First-principles data

compound & symmetry & case & functional & remark & CBM effective mass [mₑ] \\
\hline
α-cristobalite-like CO$_2$ & - & -2.4% isotropic strain within the (001) plane & DFT-PBEsol & - & 0.86 \\
cubic perovskite RbCdF$_3$ & - & shear strain of +1.5% between the [001] and [110] directions & TPSS & - & 0.44 \\
Sr$_2$LaTaO$_6$ & Pmm2, orthorhombic & - & DFT-PBE & - & 0.53 \\
GeSe & - & ultrathin sheet, lattice parameters set to GeS values & DFT-r2SCAN & doubtful & 0.26 \\
YScAlN$_3$ & P3m1, trigonal & - & DFT-PBEsol & doubtful: the gap is so narrow that the bands may be inverted & 0.27 \\
Mg$_4$AlNbO$_8$ & I$\bar{4}$, tetragonal & - & RPBE & - & 4.92 \\
Pb$_3$ZrTi$_2$O$_9$ & Cmm2, orthorhombic & shear strain of +6.75% between the [010] and [100] directions & PBE+U & - & 0.34 \\
Cu$_2$PbO$_2$ & C2/c, monoclinic & - & PBE+rVV10L & - & 0.42 \\